Simulation summary

Formula & Case & Functional & Remark & Result \\
\hline
CHCHCCHO(a) → CHCHCCO(a) + H(a) on the Cu(111) facet & - & harmonic transition-state theory on r²SCAN+rVV10//rev-vdW-DF2 & the same calculation in rev-vdW-DF2 missed its lab check on barriers & log10 of the forward rate constant in s⁻¹ (200 °C) 4.1; log10 of the forward rate constant in s⁻¹ (300 °C) 5.8; log10 of the forward rate constant in s⁻¹ (400 °C) 7.0; log10 of the backward rate constant in s⁻¹ (300 °C, per site at unit coverages) 7.2 \\
decomposition of adsorbed SiBr(CH$_3$)$_3$ to adsorbed SiBr(CH$_3$)$_2$ and adsorbed CH$_3$ on the Mo(110) surface & - & harmonic transition-state theory on optB88-vdW//rev-vdW-DF2 & the same calculation in rev-vdW-DF2 missed its lab check on barriers; the path may rise further; only an estimate, as no saddle converged; further bonds break past the saddle & log10 of the forward rate constant in s⁻¹ (200 °C) 5.3; log10 of the forward rate constant in s⁻¹ (300 °C) 6.6; log10 of the forward rate constant in s⁻¹ (400 °C) 7.6; log10 of the reaction probability per collision from the gas (300 °C) -2.1 \\
reaction Rh(MeCp)(chd)* + O* → Rh(cyclo[CH2CHCHCHCHCH])(MeCp)* + OH* on Rh(211) & chd: 1,3-cyclohexadiene & harmonic transition-state theory on optB88-vdW//rev-vdW-DF2 & the same calculation in rev-vdW-DF2 missed its lab check on barriers & log10 of the forward rate constant in s⁻¹ (200 °C, per site at unit coverages) 2.4; log10 of the forward rate constant in s⁻¹ (300 °C, per site at unit coverages) 4.3; log10 of the forward rate constant in s⁻¹ (400 °C, per site at unit coverages) 5.7 \\
reaction Ru(dmbd)* + O* → Ru(CH3C(CH)C(CH2)CH3)* + OH* on Ru(10-15) & dmbd: 2,3-dimethylbutadiene & harmonic transition-state theory on rev-vdW-DF2 & this method missed its lab check on barriers & log10 of the forward rate constant in s⁻¹ (200 °C, per site at unit coverages) -2.0; log10 of the forward rate constant in s⁻¹ (300 °C, per site at unit coverages) 0.7; log10 of the forward rate constant in s⁻¹ (400 °C, per site at unit coverages) 2.6; log10 of the backward rate constant in s⁻¹ (300 °C, per site at unit coverages) 2.6 \\
Zn(C$_2$H$_5$)(hfac)(a) → Zn(C$_2$H$_5$)(a) + hfac(a) on the iridium (111) surface & hfac: hexafluoroacetylacetonate & harmonic transition-state theory on optB88-vdW//rev-vdW-DF2 & the same calculation in rev-vdW-DF2 missed its lab check on barriers & log10 of the forward rate constant in s⁻¹ (200 °C) 9.6; log10 of the forward rate constant in s⁻¹ (300 °C) 10.3; log10 of the forward rate constant in s⁻¹ (400 °C) 10.8; log10 of the backward rate constant in s⁻¹ (300 °C, per site at unit coverages) 11.5; log10 of the reaction probability per collision from the gas (300 °C) 0.0 \\
elementary step cyclo[CH$_2$CH$_2$CH$_2$CH$_2$CH]* → cyclo[CH$_2$CH$_2$CH$_2$CHCH]* + H* on the N/Ti-terminated TiN(100) surface & - & harmonic transition-state theory on optB88-vdW//rev-vdW-DF2 & the same calculation in rev-vdW-DF2 missed its lab check on barriers & log10 of the forward rate constant in s⁻¹ (200 °C) 3.0; log10 of the forward rate constant in s⁻¹ (300 °C) 4.9; log10 of the forward rate constant in s⁻¹ (400 °C) 6.2; log10 of the backward rate constant in s⁻¹ (300 °C, per site at unit coverages) 8.2 \\
the reaction Ru(CH3C(O)CC(CH3)O)* → Ru* + CH3C(O)CC(CH3)O* on Al-terminated RuAl(100) & - & harmonic transition-state theory on RPBE//rev-vdW-DF2 & - & log10 of the forward rate constant in s⁻¹ (200 °C) 6.2; log10 of the forward rate constant in s⁻¹ (300 °C) 7.4; log10 of the forward rate constant in s⁻¹ (400 °C) 8.2; log10 of the backward rate constant in s⁻¹ (300 °C, per site at unit coverages) 1.3 \\
Mo(NH)Br$_3$* decomposition to Mo(NH)Br$_2$* + Br* over Mo/N-terminated β-Mo$_2$N(001) & - & harmonic transition-state theory on optB88-vdW//rev-vdW-DF2 & the same calculation in rev-vdW-DF2 missed its lab check on barriers; the program warned about an electronic state & log10 of the forward rate constant in s⁻¹ (200 °C) 10.3; log10 of the forward rate constant in s⁻¹ (300 °C) 10.7; log10 of the forward rate constant in s⁻¹ (400 °C) 11.0; log10 of the backward rate constant in s⁻¹ (300 °C, per site at unit coverages) 10.5 \\
the reaction Al(C2H5)I* → Al(C2H5)* + I* on Al-terminated Al3Ti(110) & - & harmonic transition-state theory on r²SCAN+rVV10//rev-vdW-DF2 & the same calculation in rev-vdW-DF2 missed its lab check on barriers & log10 of the forward rate constant in s⁻¹ (200 °C) 11.7; log10 of the forward rate constant in s⁻¹ (300 °C) 11.8; log10 of the forward rate constant in s⁻¹ (400 °C) 11.9; log10 of the backward rate constant in s⁻¹ (300 °C, per site at unit coverages) 12.4 \\
reaction SiCl* → Cl* + Si* on Mo/Si-terminated tetragonal MoSi2(110) & - & harmonic transition-state theory on rev-vdW-DF2 & this method missed its lab check on barriers; an earlier saddle may be higher & log10 of the forward rate constant in s⁻¹ (200 °C) 11.9; log10 of the forward rate constant in s⁻¹ (300 °C) 12.0; log10 of the forward rate constant in s⁻¹ (400 °C) 12.0; log10 of the backward rate constant in s⁻¹ (300 °C, per site at unit coverages) 8.5 \\
CCHCHCCHC(ads) → CCHCHC(ads) + CHC(ads) on C54-phase TiSi$_2$(111) with Si termination & - & harmonic transition-state theory on r²SCAN+rVV10//rev-vdW-DF2 & the same calculation in rev-vdW-DF2 missed its lab check on barriers; the surface itself rearranges & log10 of the forward rate constant in s⁻¹ (200 °C) -8.2; log10 of the forward rate constant in s⁻¹ (300 °C) -4.4; log10 of the forward rate constant in s⁻¹ (400 °C) -1.7; log10 of the backward rate constant in s⁻¹ (300 °C, per site at unit coverages) 2.1 \\
the reaction SiH2OC(CH3)(CHC(CH3)(O))* → acac* + SiH2* on Si-terminated PtSi(011) (axes b < a < c) & acac: acetylacetonate & harmonic transition-state theory on r²SCAN+rVV10//rev-vdW-DF2 & the same calculation in rev-vdW-DF2 missed its lab check on barriers; a much lower path may exist & log10 of the forward rate constant in s⁻¹ (200 °C) 1.0; log10 of the forward rate constant in s⁻¹ (300 °C) 3.4; log10 of the forward rate constant in s⁻¹ (400 °C) 5.1; log10 of the backward rate constant in s⁻¹ (300 °C, per site at unit coverages) 4.7 \\
the reaction CH2CCH2* → CH2C* + CH2* on Ni-terminated δ-Ni2Si(100) (axes b < a < c) & - & harmonic transition-state theory on optB88-vdW//rev-vdW-DF2 & the same calculation in rev-vdW-DF2 missed its lab check on barriers & log10 of the forward rate constant in s⁻¹ (200 °C) 2.6; log10 of the forward rate constant in s⁻¹ (300 °C) 4.3; log10 of the forward rate constant in s⁻¹ (400 °C) 5.5; log10 of the backward rate constant in s⁻¹ (300 °C, per site at unit coverages) 7.5; log10 of the reaction probability per collision from the gas (300 °C) -0.1 \\
reaction of adsorbed TiF4 with adsorbed AlCl2 to give adsorbed AlCl2F and adsorbed TiF3 on Al-terminated γ-TiAl(110) & - & harmonic transition-state theory on rev-vdW-DF2 & this method missed its lab check on barriers & log10 of the forward rate constant in s⁻¹ (200 °C, per site at unit coverages) 7.0; log10 of the forward rate constant in s⁻¹ (300 °C, per site at unit coverages) 8.0; log10 of the forward rate constant in s⁻¹ (400 °C, per site at unit coverages) 8.7; log10 of the backward rate constant in s⁻¹ (300 °C, per site at unit coverages) 12.0 \\
surface reaction SiIN(C(CH$_3$)(NCH(CH$_3$)$_2$))(CH(CH$_3$)$_2$)(ads) → iPr-amd(ads) + SiI(ads) on CoSi$_2$(111) with Si termination & iPr-amd: N,N'-diisopropylacetamidinate & harmonic transition-state theory on rev-vdW-DF2 & this method missed its lab check on barriers & log10 of the forward rate constant in s⁻¹ (200 °C) -0.2; log10 of the forward rate constant in s⁻¹ (300 °C) 2.0; log10 of the forward rate constant in s⁻¹ (400 °C) 3.6; log10 of the backward rate constant in s⁻¹ (300 °C, per site at unit coverages) 2.7 \\
the reaction SiH3SiH2* → SiH3* + SiH2* on Co/Si-terminated CoSi(100) precovered with 12.8 Si per nm² & 1.17 nm² cell & harmonic transition-state theory on r²SCAN+rVV10//rev-vdW-DF2 & the same calculation in rev-vdW-DF2 missed its lab check on clean surfaces' barriers; the slab's lower magnetic state isn't used & log10 of the forward rate constant in s⁻¹ (200 °C) 1.7; log10 of the forward rate constant in s⁻¹ (300 °C) 3.5; log10 of the forward rate constant in s⁻¹ (400 °C) 4.7; log10 of the backward rate constant in s⁻¹ (300 °C, per site at unit coverages) 1.5 \\
dissociation of adsorbed RhH(PF$_3$)$_2$ into adsorbed Rh(PF$_3$)$_2$ and an adsorbed H atom on Si-terminated MnP-type RhSi(011) (axes b < a < c) & - & harmonic transition-state theory on rev-vdW-DF2 & this method missed its lab check on barriers & log10 of the forward rate constant in s⁻¹ (200 °C) 9.5; log10 of the forward rate constant in s⁻¹ (300 °C) 10.2; log10 of the forward rate constant in s⁻¹ (400 °C) 10.7; log10 of the backward rate constant in s⁻¹ (300 °C, per site at unit coverages) 9.2 \\
decomposition of adsorbed CHCO to adsorbed CH and adsorbed CO on the Co(0001) surface & - & harmonic transition-state theory on RPBE//rev-vdW-DF2 & - & log10 of the forward rate constant in s⁻¹ (200 °C) 9.6; log10 of the forward rate constant in s⁻¹ (300 °C) 10.3; log10 of the forward rate constant in s⁻¹ (400 °C) 10.7; log10 of the backward rate constant in s⁻¹ (300 °C, per site at unit coverages) 4.7 \\
elementary step SiCl* + H* → HCl* + Si* on Mo$_3$Si(110) with Si termination & - & harmonic transition-state theory on r²SCAN+rVV10//rev-vdW-DF2 & the same calculation in rev-vdW-DF2 missed its lab check on barriers; only an estimate, as no saddle converged & log10 of the forward rate constant in s⁻¹ (200 °C, per site at unit coverages) 0.8; log10 of the forward rate constant in s⁻¹ (300 °C, per site at unit coverages) 3.1; log10 of the forward rate constant in s⁻¹ (400 °C, per site at unit coverages) 4.7; log10 of the backward rate constant in s⁻¹ (300 °C, per site at unit coverages) 9.0 \\
reaction Ni(EtCp)2* → Ni(cyclo[C(CHCH3)CHCHCHCH])(EtCp)* + H* on Ni/Si-terminated NiSi(111) & - & harmonic transition-state theory on r²SCAN+rVV10//rev-vdW-DF2 & the same calculation in rev-vdW-DF2 missed its lab check on barriers & log10 of the forward rate constant in s⁻¹ (200 °C) 4.3; log10 of the forward rate constant in s⁻¹ (300 °C) 6.0; log10 of the forward rate constant in s⁻¹ (400 °C) 7.2; log10 of the backward rate constant in s⁻¹ (300 °C, per site at unit coverages) -10.3; log10 of the reaction probability per collision from the gas (300 °C) 0.0 \\
elementary step CHNH$_2$* + * → CHNH* + H* on tetragonal WSi$_2$(112) with Si termination & - & harmonic transition-state theory on rev-vdW-DF2 & this method missed its lab check on barriers; the surface itself rearranges & log10 of the forward rate constant in s⁻¹ (200 °C) 5.7; log10 of the forward rate constant in s⁻¹ (300 °C) 7.1; log10 of the forward rate constant in s⁻¹ (400 °C) 8.1 \\